| Formula | Functional | Result |
|---|---|---|
| Sn PKA in InAs (ε = +1%) | VASP (LDA) | threshold displacement energy 9.15 eV; barrier height for the return path 0.673 eV; pair relaxation volume ΔV_rel -7.19 Å³ |
| Hg knocked out of AlP at −1.6% strain | VASP (LDA) | threshold displacement energy 10.5 eV; incident-electron energy threshold for knock-on damage 605 keV; vacancy–interstitial pair formation energy 5.19 eV; pair relaxation volume ΔV_rel -7.20 Å³ |
| Ga knocked out of GaAs at −2% strain | VASP (LDA) | threshold displacement energy 8.57 eV; vacancy–interstitial pair formation energy 4.52 eV; barrier height for the return path 0.388 eV; pair relaxation volume ΔV_rel -6.06 Å³ |
| Cd PKA in GaP (ε = −2.5%) | VASP (LDA) | threshold displacement energy 10.7 eV; incident-electron energy threshold for knock-on damage 395 keV; vacancy–interstitial pair formation energy 4.44 eV; barrier height for the return path 0.522 eV |